With rev-vdW-DF2, we obtain for an adlayer of SiF on the Si-terminated (011) surface of MnP-type RhSi (lattice parameters b < a < c) (in-plane cell area 1.58 nm²) a work function of the adsorbate-covered surface at 0.6 per nm² of 4.98 eV, a q_Bader per adsorbate (average, 0.6 nm⁻²) of 0.35 e, a work function of the adsorbate-covered surface at 2.5 per nm² of 5.23 eV, a q_Bader per adsorbate (average, 2.5 nm⁻²) of 0.37 e, a work function of the adsorbate-covered surface at 5.1 per nm² of 5.59 eV and a q_Bader per adsorbate (average, 5.1 nm⁻²) of 0.36 e. Calculations on the reaction O-H* + HfCp2Cl2 → O-Hf(C5H5)Cl2* + CpH (HfCp2Cl2 = dichlorobis(cyclopentadienyl)hafnium) on hydroxylated monoclinic ZrO2(-111) with 4.5 bridging OH nm⁻² (10 Pa gas pressure, 1.33 nm² cell) with transition-state theory on HSE06-D3(BJ)//r²SCAN+rVV10 (remark: r2SCAN+rVV10 missed its lab check on sticking probabilities; a higher saddle may lie on the way; a lower path may exist; other bonds change too; with estimated vibrations) yield a common logarithm of the rate coefficient for the reverse process (per second) at 250 °C of 8.8 and a log10 γ (γ = reaction probability per collision) at 250 °C of 0.0. With RPBE//rev-vdW-DF2, we obtain for the reaction AlHCl* → AlH* + Cl* on Cu(111) (remark: this method puts whole depositions too far uphill) a ΔE_rxn (species adsorbed separately) of 0.64 eV. Calculations on N2O adsorbed on the (0001) face of β-Si3N4 carrying 6.0 × 10¹⁴ cm⁻² OH and 6.0 × 10¹⁴ cm⁻² NH (adsorbed as the whole molecule, 0.67 per square nanometre) with ωB97M-V//r²SCAN+rVV10 (remark: not checked against measurements; the surface is metastable, as it has a lower form) yield an Ead (negative values indicate attraction to the surface) of -0.31 eV. With HSE06 ΔSCF, we obtain for a Si atom (bonded to 3 Si at 2.36 to 2.51 Å; 2.1 Å from the defect's centre; 4.4 Å into the Si from the interface) at a Si vacancy (charge 0; 4.8 Å into the Si from the interface) in a stack of SiO2 on Si(110) (remark: atoms' shifts narrowly missed their lab check; one small model of the interface; the frozen core made Si's shifts 12% too large in test molecules) a Si 2p binding energy minus its mean over interior atoms of the silicon without the defect of 0.31 eV. With LDA, we obtain for polar o-phase HfO2 (Pca2_1) doped with Al on 6.25% of cation sites, with 1.56% of the O sites vacant for charge compensation and a further 1.56% vacant uncompensated (σ = 0, single SQS configuration, Hf30Al2O62) (remark: not checked against measurements) a mean static relative permittivity at constant strain of 22.0, an orientationally averaged ε∞ of 5.31, a static k value along the long a-axis at fixed strain of 19.5, an ε22^S (static) of 23.3 and an εcc(0) at fixed strain, c being the polar axis of 23.3. Calculations on an Al interstitial (Al_i) in Al3Y (#194) with r2SCAN (remark: another form has nearly the same energy) yield a relaxation volume in a 288-site supercell of 26.5 Å³ and a minimum interatomic distance between the defect atom and Al of 2.41 Å. With LC-ωPBE-D3(BJ)/SMD//B3LYP-D4, we obtain for the aqueous cleavage of the Si-O bond of SiH-O at a corner of the cage Si4O6, whose other corners bear H (a cluster model of hydrogen silsesquioxane) by OH⁻ (3 additional explicit H₂O, etchant at 1 mol L⁻¹, associative reaction path) (remark: this method missed its lab check; rough, as its top isn't a saddle) a Gibbs free energy barrier at 25 °C (largest rise from the reactants or any preceding minimum) of 47.1 kJ mol⁻¹ and a common logarithm of the transition-state theory (TST) rate per bond per second in 1 molar etchant at 25 °C of 4.5. Calculations on the reaction HfCl4 → HfCl3* + Cl* (opening one of the surface's Si-O bonds) on amorphous SiO2 surface with 4.1 F atoms per nm² (A = 1.45 nm² per cell) with r²SCAN+rVV10 (remark: not checked against measurements; one patch of a glass that a learned potential made; the slab has a lower form) yield an E(adsorbed products) − E(separated reactants) of -0.57 eV. Calculations on H in bcc Mo (at the Σ13 (431)[-111] STGB) (interstitially segregated, 3.95 solute atoms per square nanometre) with r2SCAN yield a minimum H–Mo separation of 2.02 Å, a QTAIM (Bader) atomic charge of the H solute of -0.45 e and a normal expansion relative to the clean grain boundary of 0.04 Å. With harmonic transition-state theory on optB88-vdW//rev-vdW-DF2, we obtain for the reaction CO* → C* + O* on Al-terminated γ-TiAl(110) (remark: the same calculation in rev-vdW-DF2 missed its lab check on barriers) a 200 °C forward rate constant, log10(k/s⁻¹) of 9.9, a 300 °C forward rate constant, log10(k/s⁻¹) of 10.4, a 400 °C forward rate constant, log10(k/s⁻¹) of 10.8, a log10 of the reverse rate constant in s⁻¹ at 300 °C, per site at unit coverages of -7.8 and a common logarithm of the reaction probability per molecule striking the surface from the gas at 300 °C of 0.0. Calculations on the oxidation of the Ga–N bond in the GaN cluster model Ga(OH)2(H2O)-NH2 by H2O2 in aqueous solution (3 extra explicit H2O, [etchant] = 1 M, multistep oxidation pathway) with ωB97M-V/SMD//B3LYP-D4 (remark: this method missed its lab check; includes the metal's uptake of water; the metal may hold too few waters) yield a ΔEel(separated reactants → reactant complex) of -53.6 kJ mol⁻¹, a TS1 electronic energy relative to infinitely separated reactants (Ga-O bond forming, 2 H transfers) of 11.9 kJ mol⁻¹, a ΔEel of the intermediate vs. separated reactants (scissile bond intact, new non-aqua ligand on the metal) of -41.7 kJ mol⁻¹ and an Eel(product complex) − Eel(separated reactants) of -137.8 kJ mol⁻¹. Calculations on Be on the Ge site (BeGe) in zinc-blende GeSi (#216) (Δμi = 0 for all elements, relative to the elemental phases) with HSE06 (remark: not checked against measurements) yield an E_form (EF at midgap) of 1.38 eV, an equilibrium charge state for a mid-gap Fermi level of -2 e, a formation energy at the VBM for charge state -1 of 2.07 eV and a formation energy at the VBM for charge state -2 of 2.48 eV. Calculations on 2-atom Ni nucleus on a Ru(0001) substrate (lowest-energy geometry found, no chemical reaction with the support) with RPBE (remark: the same calculation in r2SCAN+rVV10 missed its lab check) yield an island binding energy per atom with respect to well-separated adatoms (> 0 if bound) of 0.08 eV, an energy required to detach a single atom from the cluster onto the bare surface as an isolated adatom of 0.16 eV, a formation energy per atom relative to the bulk metal of 0.45 eV and a per-atom atomization energy of the supported cluster, to free atoms and the bare surface of 3.68 eV. With r2SCAN, we obtain for F on the O site (FO) in α-Al2O3 (#167) (charge -1, atom: O with 3 Al at 1.81 to 1.85 Å and 1 F at 2.23 Å, 2.2 Å from the defect) a ground-state partial charge on oxygen from Bader analysis of -1.65 e and a Bader charge difference Δq of O (defective minus pristine crystal) of 0.02 e. With RPBE//rev-vdW-DF2, we obtain for *CH2CO + *O → *CHCO + *OH on Ni(111) (remark: not checked against measurements) a ΔE_rxn (species adsorbed separately) of -0.17 eV. With transition-state theory with Eckart tunneling on PBE0-D3(BJ)//ωB97X-D3(BJ), we obtain for the gas-phase reaction HN(CH3)2 + SiH(OSiH3)3 → H2 + Si(OSiH3)3(N(CH3)2) (second reactant: a molecular model of a hydride; surface modeled: silica) (remark: not checked against measurements) a log₁₀ of the rate coefficient in cm³ molecule⁻¹ s⁻¹ at 100 °C in the high-pressure limit of -29.2, a log₁₀ of the rate coefficient in cm³ molecule⁻¹ s⁻¹ at 200 °C in the high-pressure limit of -26.3, a log₁₀ of the rate coefficient in cm³ molecule⁻¹ s⁻¹ at 300 °C in the high-pressure limit of -24.4 and a log₁₀ of the rate coefficient in cm³ molecule⁻¹ s⁻¹ at 400 °C in the high-pressure limit of -23.0. Calculations on interstitial-type H defect near the boundary of non-crystalline HfO2 on non-crystalline In3GaZn2O8 (within amorphous In3GaZn2O8, 3.0 Å off interface 1, attached to 1 O in charge state q = +1, to 2 O in charge state q = -1) with TASK (remark: one site in one model; shallow levels aren't counted) yield a stable defect charge from VBM to CBM of amorphous In3GaZn2O8 of 1 e. Calculations on the reaction In* + CO(g) → In(CO)* at a top In atom (originally bonded to 6 F) on InF3(01-12) (1.17 nm² cell) with HSE06-D3(BJ)//r²SCAN+rVV10 (remark: not checked against measurements) yield an energy change on ligand uptake of -0.25 eV. Calculations on IrF5* on Ir(211) with optB88-vdW//rev-vdW-DF2 (remark: the same calculation in rev-vdW-DF2 missed its lab check) yield an adsorption energy, with more negative values meaning stronger binding of -4.54 eV and an E_form (ref. Ir(s), HF(g), H2(g)) of 1.41 eV. Calculations on the aqueous cleavage of the Ge-Si bond of GeH(OH)2-SiH3 (a cluster model of SiGe) by HF (3 further explicit waters, etchant at 1 mol/L, associative path) with LC-ωPBE-D3(BJ)/SMD//B3LYP-D4 (remark: this method missed its lab check; ωB97M-V's barriers for Ge and SiGe are far above those from measured etch rates) yield a Gibbs free energy barrier at 25 °C (largest rise from the reactants or any preceding minimum) of 169.0 kJ mol⁻¹ and a common logarithm of the transition-state theory (TST) rate per bond per second in 1 molar etchant at 25 °C of -16.8. With RPBE on r²SCAN+rVV10 geometries, we obtain for single Mg adatom on freestanding single-layer h-BN with an B-centred tetravacancy (central B and its three neighbours removed) (remark: the same calculation in r2SCAN+rVV10 missed its lab check) a depth of the deepest binding site below the free-atom energy (positive if bound) of -0.05 eV, an energy at the penetration transition state, referenced to the free atom of 1.10 eV, a relative energy of the deepest site (zero: adatom on pristine sheet) of 0.00 eV and an energy at the top of the pass-through path measured from the adatom state on the pristine monolayer of 1.04 eV. Calculations on zincblende Ga0.75Sc0.25N with 16.7% B cation substitution (σ = 0, single SQS configuration, Ga28Sc12B8N48) with HSE06 on r²SCAN+rVV10 geometries (remark: this method missed its lab check) yield a calculated band gap (counting any defect levels) of 2.55 eV. With ωB97X-D3(BJ), we obtain for gaseous Se(OH)(OMe)⁺ (doublet, cation of: hydroxo(methoxo)selenium) a minimum Se–O distance between central atom and ligand of 1.683 Å, a max. central atom-ligand distance d(Se-O) of 1.723 Å and an angle O-Se-O of 99 degrees.